DFT results

InAsO4 (space group Pnma); r²SCAN+rVV10, averaged at 300 K; average effective mass of holes: 2.96 m_0
Li2GeSe3 (space group Cmc21); r²SCAN+rVV10, without spin-orbit coupling, averaged at 300 K, over all directions; average effective mass of holes: 0.76 m_0
ordered Ge0.75Si0.25O2 (space group P2_1/c); r²SCAN, averaged at 300 K, over all directions; average effective mass of holes: 1.38 m_0
BaPr2Lu2O7 (space group Cmc21); r²SCAN+rVV10, without spin-orbit coupling, averaged at 300 K, over all directions; average effective mass of holes: 1.74 m_0